Calculated properties

AsAuSr (I41md, no. 109), (110) facet, 12.4 Å slab
functional: r2SCAN
IP: 3.7 eV

Br2CsFSn (P21/m, no. 11), (010) facet, 13.1 Å slab
functional: HISS+SOC
remark: doubtful: the cells may differ in a second way, such as a distortion that only some of them made, so their differences needn't come from the stated change
IP: 6.2 eV